r2SCAN+U with 3 eV on V predicts that the (101) face of VMnAgO4 (Pnma, No. 62) (on: anion, u: V 3) has a H adsorption energy at an anion site of -0.53 eV.
r2SCAN+U with 0 eV on Ni predicts that the (10-14) face of NiZnLa2O6 (R-3, No. 148) (on: anion, u: Ni 0) has a H adsorption energy at an anion site of -2.18 eV.
DFT (r2SCAN) gives the (100) surface of Bi2O2(TeO3) (Aem2) a H adsorption energy at an anion site of 0.72 eV.
r2SCAN+U predicts that the (100) face of Ti2CrO5 (P-1, No. 2) has a H adsorption energy at an anion site of 0.06 eV.
r2SCAN+U gives the (100) face of double perovskite strontium nickel tungstate (I4/m, No. 87) a H adsorption energy at an anion site of -0.14 eV.
r2SCAN+U predicts that the (201) surface of K3MnV2O8 (C2/m) (on: anion) has a H adsorption energy at an anion site of -1.05 eV.
r2SCAN+U with 3 eV on V gives the (001) face of shcherbinaite (divanadium pentoxide) (on: anion, u: V 3) a H adsorption energy at an anion site of -1.05 eV.
DFT (r2SCAN) gives the (110) face of NbLa3O7 (Pnma, No. 62) a H adsorption energy at an anion site of 0.59 eV.